Task: estimate the r²SCAN+rVV10 result for a w-AlN(0001) capacitor (W(110) electrodes, shorted, V = 0) (12 cation planes thick, bcc W strained to fit the film, abrupt single-domain model, at the interface that the polarization points away from) (remark: not checked against measurements).
Answer: surface density of contacts between the film's N and the electrode's W 21.6 per nm², closest N(film)···W(electrode) contact 2.15 Å, interatomic distance averaged over N(film)···W(electrode) contacts 2.39 Å, surface density of contacts between the film's Al and the electrode's W 24.0 per nm², closest Al(film)···W(electrode) contact 2.73 Å and interatomic distance averaged over Al(film)···W(electrode) contacts 3.00 Å